AsCu3 (Pm-3m) / WC / enthalpy of formation: 0.0 eV atom⁻¹; vs measured: AsCu3 (phase not stated): formation enthalpy = -2.8 kcal/mol (298 K)
Sn2InAu4Sb (I4/mmm) / PET-OMat-S (machine-learned potential) / enthalpy of formation: -0.1 eV atom⁻¹